Computed values

Task: estimate the PBE result for thorium ruthenium telluride (Th2RuTe) (#194).
Answer: volume 29.0 Å³/atom

Q: What does r²SCAN+rVV10 give for rubidium lanthanum hafnium oxide (RbLaHf2O6) (#123)?
A: The volume is 13.9 Å³/atom.

Task: estimate the r²SCAN result for K2Cu3ScO6 (R-3m).
Answer: volume 16.1 Å³/atom

Task: estimate the r²SCAN+rVV10 result for CsAlTeS (#71).
Answer: volume 35.0 Å³/atom